{"compound": "amorphous 2:3:1 indium-gallium-zinc oxide", "system": "O atom (neighbours Ga at 2.01 Å (which has 5 O), Ga at 2.03 Å (5 O), In at 2.10 Å (5 O), In at 2.39 Å (6 O)), pristine structure from quench run 8, 1 eV line broadening, absolute energy scale set by the measured peak of ZnO", "method": "r²SCAN with half a core hole", "remark": "such values missed their lab check; a learned potential made the glass", "oxygen K-edge XAS onset (0.25 Mb cross-section threshold) [eV]": 531.85, "center of mass of the O K-edge XAS spectrum between 528 and 548 eV [eV]": 538.60, "oxygen K-edge absorption peak energy (1st of 4 peaks) [eV]": 534.4, "O K-edge absorption peak energy (2nd of 4 peaks) [eV]": 537.8, "E_peak (O K-edge absorption, peak 3 of 4) [eV]": 540.0, "position of the 4th of 4 absorption peaks at the O K edge [eV]": 545.4}